## Zr₃GaC [Cmcm]
r2SCAN results
volume: 17.8 Å³ per atom

## Al5As3S3 [Cm]
G0W0 from r2SCAN (with r2SCAN's spin-orbit coupling added) results
theoretical least direct gap by G0W0 with spin-orbit coupling: 3.16 eV
theoretical excess of the least direct gap over the band gap by G0W0 with spin-orbit coupling: 0.33 eV